First-principles data

| Crystal | Space group | Theory | Remark | Magnetic moment [μB per atom] |
|---|---|---|---|---|
| Cs2LiFeF6 | Pnnm | r2SCAN+U | the magnetic order is undecided | 0.00 |
| Au7P10I | P-31m | DFT (r2SCAN) | - | 0.00 |
| GdAu | Pnma | DFT (r2SCAN) | - | 0.00 |
| Ta2WB5 | Cmcm | DFT (PBE) | - | 0.00 |